Computed values

We ran r2SCAN meta-GGA on CrRb3H6 (space group Fm-3m) and found that its formation energy from the elements is -0.28 eV/atom.
When AlTmS3 (space group Ama2) is calculated with r²SCAN+rVV10, the formation energy from the elements is -1.80 eV/atom.